trigonal ordered Hg₀.₅Zn₀.₅Se₀.₅Te₀.₅ (P3m1, No. 156), -1.5% (112̄0) biaxial strain; PET-OMat-S (machine-learned potential) (remark: without LO-TO splitting); highest zone-center phonon frequency 199 cm⁻¹
hexagonal WSn₂ (P6₂22, No. 180); GGA-PBE (remark: without LO-TO splitting); highest zone-center phonon frequency 205 cm⁻¹